Mg4TeS3 (#8) by r²SCAN -> energy of formation -1.46 eV/atom